First-principles data

When an O atom (bonded to 1 In and 2 Ga; 3.86 Å from the defect) at interstitial H (charge +1; as a hydroxyl; nearest metals Ga at 2.3 Å, Ga at 2.3 Å, Zn at 2.5 Å, In at 2.9 Å and In at 3.0 Å) in low-density a-InGaZnO₄ (ρ = 5.53 g/cm³) is calculated with r2SCAN meta-GGA (remark: not checked against measurements; a learned potential made the glass; includes a lasting rearrangement of the glass; without the cell's charged background, about 0.2 eV higher per unit of positive charge; with the core hole its sign may differ), the O 1s binding energy shift in the initial-state approximation, relative to the O mean in the pristine film is 0.20 eV and the O 1s BE shift (initial state only, same atom, defective minus pristine) is 0.09 eV.